Computed values

[mBEEF] monoclinic La₅ScAs₆ (C2/m), same cell size and shape as La₅ScSb₆: theoretical minimum direct energy gap = 0.958 eV
[PET-OMAD-S (machine-learned potential)] rhombohedral NbMo (R3̄m): ΔEf = 0.29 eV atom⁻¹
[r2SCAN+rVV10] Ga2B2N3Sb (P3m1): average DOS within approximately ±0.2 eV of the Fermi level = 0.165 states/eV per atom
[r2SCAN+D3(BJ)] PdNb2S6 (C2/m), -2% uniaxial strain along [010]: maximum distance from Pd to its first-shell neighbors = 2.340 Å, mean transverse normal strain = 0.401 %
[PBEsol] Hg2GeTe4 (I-4) (remark: doubtful: the gap is so narrow that the bands may be inverted): electron effective mass m* = 0.04 m₀
[SCAN+rVV10] tetragonal Ba₂HfSe₄ (I4/mmm) (remark: doubtful: it includes the strain energy of another functional's geometry): ΔEf = -1.99 eV atom⁻¹
[SCAN0] trigonal SiBi₄Se₇ (P3̄m1), (0001)-plane biaxial strain: -1.5%: theoretical minimum direct energy gap = 1.536 eV
[PBEsol] orthorhombic Mn₅Co₆Si (Immm), (001)-plane biaxial strain: +3%: a = 4.071 Å, b = 5.771 Å, unit-cell parameter c = 11.63 Å, ρ = 7.978 g/cc, nearest-neighbor distance averaged over all atoms = 2.406 Å, d_min(Si–first shell) = 2.397 Å
[PET-OMat-S (machine-learned potential)] WCrOs (Imma): lowest q = 0 optical phonon frequency ν_opt (minus sign if imaginary) = 49.48 cm-1
[SOGGA] monoclinic C₆H₃Cl₂NO₂ (P2₁/m), P = 4 GPa: electron effective mass m* = 1.89 m₀
[TASK] orthorhombic BaCaHgAs₂ (Cmc2₁): theoretical minimum direct energy gap = 0.992 eV
[MACE-MPA-0 (machine-learned potential)] Pb2SnTi3O9 (P4/mmm): mean atomic volume = 12.5 Å3/atom
[PET-OMat-S (machine-learned potential)] tetragonal Cu₂CoAl₂ (I4/mmm): mean atomic volume = 13.0 Å3/atom
[r²SCAN] orthorhombic CrRuP (Pnma): ΔEf = -0.62 eV atom⁻¹
[r²SCAN] PtCu5 (C2/m): mean atomic volume = 12.3 Å3/atom
[MS2] monoclinic Al₇P₆Sb (Cm), P = 2 GPa (remark: doubtful): electron effective mass m* = 0.32 m₀
[r²SCAN] Hf6Co4Cu5Au (Amm2), at 12 GPa: mean atomic volume = 14.5 Å3/atom
[sX-LDA] CdHg3S2TeSe (Amm2): theoretical electronic band gap = 0.00 eV
[r²SCAN] trigonal TaNb₃Ni₈ (P3m1), biaxially strained by +1% in the (101̄0) plane, cell otherwise fixed: average DOS within approximately ±0.4 eV of the Fermi level = 1.304 states/eV per atom, elastic strain energy = 3.765 meV per atom, half-trace of the in-plane stress tensor (compression negative) = 4.984 GPa
[r²SCAN] tetragonal MoNi₅Si₆ (P4mm): mean atomic volume = 11.9 Å3/atom
[r²SCAN] trigonal BaMoAsO₆ (P3̄1c): maximum local spin moment = 0.802 μ_B, energy relative to the ordered P312 structure = -0.626 meV per atom
[OFR2] orthorhombic HfZr₂Rh₃ (Immm), biaxially strained by -1.5% in the (001) plane, cell otherwise fixed: average DOS within approximately ±0.2 eV of the Fermi level = 0.404 states/eV per atom, elastic strain energy = 11.54 meV per atom, half-trace of the in-plane stress tensor (compression negative) = -6.915 GPa
[HSE06] monoclinic Sc₃Ti₃P₂As₃Sb (Cm), same cell size and shape as Y₃Sc₃P₂As₃Sb: theoretical electronic band gap = 0.00 eV
[MACE-MPA-0 (machine-learned potential)] tetragonal NpCuAsO (P4/nmm) (remark: without LO-TO splitting): top zone-centre optical mode = 386 cm-1